Simulation summary

compound	symmetry	system	method	remark	result
In on Si's site near the interface of SiO2 on Si(001) (model 3)	-	3.4 Å into the Si from interface 1	HSE06	one site in one model; shallow levels aren't counted	stable charge state q for E_F = E_V (Si) 0.00 e; q(E_F = E_C), Si -1 e
cubic Sc2O3	Ia-3	Zr on Sc's site next to a vacancy of Sc, charge -2, on the Sc site with 6 O at 2.12 Å and the Sc site with 6 O at 2.08 to 2.16 Å, atom: O with 2 Sc at 2.02 to 2.03 Å and 1 Zr at 2.06 Å, 2.1 Å from the defect	HSE06 ΔSCF on r²SCAN geometries	such values missed their lab check	binding-energy shift of the O 1s photoemission peak from its position in the defect-free material -0.78 eV
CH3COOH + Si(OH)(NHSiH3)3 = Si(OH)(NHSiH3)2(OC(O)(CH3)) + SiH3(NH2) (aqueous, forward reaction)	-	undissociated molecules at 1 mol/L in pure water, no explicit solvent	PBE0-D3(BJ)/SMD//B3LYP-D4	checked against only a few measurements	ΔG at 25 °C -9.4 kJ/mol
clean (10-10) surface of AlN	-	F atom (bonded to C, and to Al of the surface) of intact adsorbed octafluorocyclobutane, coverage 1.08 per nm²	r²SCAN ΔSCF on r²SCAN+rVV10 geometries	not checked against measurements	initial-state component of the F 1s binding energy shift with respect to F bound to C in gaseous C4F8 1.48 eV
LiNbO3-type lithium metatantalate	-	interstitial Al atom	DD-RSH-CAM	a lower state may be missing; the guest may have taken a host atom's site; this method missed its lab check	charge-state transition level (3+/2+) under the CBM 0.72 eV
AlHI adsorbed on Al/Cu-terminated θ-CuAl2(101)	-	-	rev-vdW-DF2	this method missed its lab check	E_form (ref. Al(s), HI(g)) -1.57 eV
unmodified iridium (111)	-	ordered monolayer of the alcohol C10H5F17O (R-OH → RO* + ½ H2, R = 1H,1H,2H,2H-perfluorodecyl), 2.62 molecules per nm², 1 per cell	BEEF-vdW on rev-vdW-DF2 geometries	not checked against measurements; a thicker slab probably binds a little more strongly	monolayer formation energy per molecule from the uncoated substrate and the vapor (negative values favorable) -0.37 eV
normal C–C bond with one extra N close to the SiO2/4H-SiC interface on the polar faces (model 4)	-	1.1 Å into the 4H-SiC from interface 1, the Si face, (0001), of 4H-SiC against SiO2	HSE06	one site in one model; the passivant doesn't stay bonded at the defect; the defect moves or rebonds away from this site	net spin polarization N↑ − N↓ in charge state +1 0.00 Bohr magnetons; distance from the N atom to its nearest bonded neighbor, Si, in the +1 charge state 1.742 angstrom; intrinsic atomic orbital charge, N atom, q = +1 -1.09 e
amorphous SiOₓ with x = 1.75 (modelled as Si40O70)	-	one N2 molecule, at one cell's bottleneck, in a ring of 7 Si and 7 O atoms, centred 1.9 Å from the nearest atom of the undisturbed glass, closest contact N to O 2.51 Å, at the transition state	r²SCAN+rVV10	the glass is a bond-switching model	ω_harm of the guest (highest mode, fixed host) 2490 cm^-1; 2nd highest guest harmonic frequency in the frozen-host approximation 300 cm^-1; 3rd highest harmonic vibrational wavenumber of the guest in the rigid glass 250 cm^-1; 4th largest harmonic wavenumber of the guest species with the host immobilized 190 cm^-1; 5th largest harmonic wavenumber of the guest species with the host immobilized 180 cm^-1
the reaction MoO2Cl2* → MoO2Cl* + Cl* on Mo(321) precovered with 16.2 B per nm²	-	1.11 nm² cell	harmonic transition-state theory on RPBE//rev-vdW-DF2	it may split as it lands; the barrier may be far too high, as the path may not begin at the reactant's lowest pose; the search may have missed a lower arrangement of the layer; may be too fast, as any rise to the separated fragments isn't counted	log10 of the forward rate constant in s⁻¹ at 200 °C 5.2; log10 of the forward rate constant in s⁻¹ at 300 °C 6.5; log10 of the forward rate constant in s⁻¹ at 400 °C 7.5
clean (10-10) surface of GaN	-	C atom (bonded to H and 2 C, and to N of the surface) of intact adsorbed RuCp2, coverage 1.01 per nm²	PBEsol ΔSCF on r²SCAN+rVV10 geometries	not checked against measurements; partly dissociated, with a bond stretched by over 18%	core-level C 1s binding-energy shift (relative to C bonded to H, 2 C and Ru in gaseous RuCp2) 0.42 eV
hafnium disilicide	Cmcm	unsupported 2.43-nm-thick nanosheet with (010) faces, made, 16 atomic layers, both faces Si-terminated and cut 2.10 Å above the next Hf layer, 300 K, current along [001]	r2SCAN	not checked against measurements	G_ball/W 13.8 G₀/nm; area-normalized ballistic conductance 0.440 ×10¹⁵ S/m²; ballistic conductance per unit area relative to bulk 1.05; conductivity relative to bulk at the same constant relaxation time 0.986
F-doped MgZnO2 (Pmc2₁), 6.25% F_O, 2.6×10²¹ cm⁻³	-	ordered alloy, periodic array of neutral dopants, site beside 2 Mg and 2 Zn, at the undoped r2SCAN lattice, site symmetry m, no spin-orbit coupling	LAK on r²SCAN geometries	the same calculation in HSE06 missed its lab check; another form is close in energy, and other methods may prefer it	computed energy gap change of the dopant-free host with an equal number of excess electrons in a homogeneous neutralizing background -0.029 eV; absorption-edge blueshift for the pristine host with as many added electrons and a uniform compensating background 1.556 eV; optical effective mass for the same electron doping modelled by a uniform neutralising background instead of dopants 0.595 m_e; unscreened plasma energy ħω_p of the undoped host at the same electron density in jellium 2.48 eV
SiO2	P41212	α-cristobalite structure, in shear on (011) along [100], other stresses relaxed	r2SCAN	this method missed its lab check; in r2SCAN an instability sets in before the peak	theoretical strength in shear τ_th (first local maximum of the Cauchy stress) 18.0 GPa; theoretical strength as a fraction of the shear modulus (τ_th/μ) 0.507
the reaction CH2CCH* → CH2* + CHC* on Al-terminated NiAl(100)	-	-	r²SCAN+rVV10//rev-vdW-DF2	not checked against measurements	energy of reaction with all species adsorbed separately 0.31 eV
CH3N(CH2)CH3 on Al/Ru-terminated RuAl(110)	-	-	r²SCAN+rVV10//rev-vdW-DF2	the same calculation in rev-vdW-DF2 missed its lab check; the slab's lower magnetic state isn't used	energy of formation from CH4(g), NH3(g) and H2(g) 2.11 eV
4H-carborundum	-	Sc substitutional on Si adjacent to interstitial C, 4H polytype, charge -2, spin 1/2, on the quasi-cubic site of Si, about Cs symmetry, nucleus: Si with 4 C at 1.86 to 1.89 Å, 4.41 Å from the atom with the most spin, mean of 2 alike	DD-PBE0 on HSE06 geometries	the isotropic part lacks core polarization	²⁹Si isotropic hf coupling (A_xx + A_yy + A_zz)/3 -12.4 MHz; silicon-29 dipolar hyperfine coupling constant (A∥ − A_iso)/2 -1.53 MHz
ditantalum silicide	I4/mcm	freestanding nanowire (growth direction [001], diameter 0.85 nm), 18 atoms per repeat, as Ta12Si6	r2SCAN	not checked against measurements; magnetic here, unlike the bulk, perhaps spuriously	energy per atom relative to the bulk crystal at 0 K 1.537 eV per atom; excess energy per unit nominal surface area at 0 K 3.27 J/m²
Si–H bond cleavage in the silicon cluster model SiH(SiH3)2-H by OH⁻ in aqueous solution	-	2 further explicit waters, etchant at 1 mol/L, associative path	ωB97M-V/SMD//B3LYP-D4	this method missed its lab check; no saddle was found, so a constrained structure stands in for it	G(TS2) − G(separated reactants) for the Si–H bond-breaking step at 25 °C 52.6 kJ/mol
CH3CH(CH3)NH2 on Co/Si-terminated CoSi2(110)	-	-	RPBE//rev-vdW-DF2	the same calculation in rev-vdW-DF2 missed its lab check on binding energies	harmonic-oscillator adsorption free energy at 10 Pa, 200 °C 0.76 eV; harmonic-oscillator adsorption free energy at 10 Pa, 300 °C 1.01 eV; harmonic-oscillator adsorption free energy at 10 Pa, 400 °C 1.27 eV
zircon-type hafnium orthosilicate	-	Al substitutional on Si adjacent to an interstitial H atom, charge -1, spin 1/2, about C1 symmetry, nucleus: Hf with 8 O at 2.11 to 2.27 Å, 4.17 Å from the atom with the most spin	DD-PBE0 on HSE06 geometries	this charge is never the stable one; the isotropic part lacks core polarization	¹⁷⁷Hf Fermi contact hyperfine interaction 11.5 MHz; ¹⁷⁷Hf dipolar HFC A_dip (A∥ = A_iso + 2A_dip) 0.86 MHz
zinc-blende indium(III) phosphide	-	Bi substitutional on In, net spin 0 μB at charge +2 and 1 μB at charge +1	DD-r²SCAN + one-dimensional multiphonon theory with HSE06 coupling	from an extrapolated curve; other routes probably dominate; such values missed their lab check badly, and real capture can be far faster	σ_n (direct multiphonon, 300 K, q = +2) 2.8e-24 cm²
the gas-phase silylation WBr5 + SiH2Cl2 → W(SiHCl2)Br4 + HBr	-	-	PW6B95-D3(BJ)//ωB97X-D3(BJ)	not checked against measurements; strong spin-orbit coupling is left out; an atom bridges the metal and another atom in the product	enthalpy change from reactants to products at 298 K 56.3 kJ/mol
gas-phase ligand exchange Rh(hfac)(CO)2 + SiH2Cl2 → RhCl(CO)2 + SiH2ClOC(CF3)(CHC(CF3)(O))	-	hfac: hexafluoroacetylacetonate	r²SCAN-D4//ωB97X-D3(BJ)	not checked against measurements	enthalpy change from reactants to products at 298 K 119.3 kJ/mol